Simulation summary

Within r2SCAN+rVV10, tetragonal SiS2 (I-42d) is found to have a density of 2.35 g/cm³, an energy above competing phases of 7 meV/atom and a cohesive energy of 4.40 eV/atom. Measurements on SiS2 (Ibam) find a density of 2020 kg/m³ (298 K) and a cohesive energy of 4.21 eV per atom (heats of formation).
Within the study of doping limits (r2SCAN+rVV10, against HSE06's band edges), C3HB2N2 (P-3m1) is found to have a p-type doping limit above the valence-band top of -1.53 eV.
Within r2SCANh, the V_O^0 defect in Al2CoO4 spinel (O-rich growth conditions) is found to have a defect formation energy of 6.59 eV.
a (11-20)-oriented CuPt-ordered GaAs0.5P0.5 surface (R3m) was studied in r2SCAN meta-GGA, where its surface energy equals 0.79 J/m2.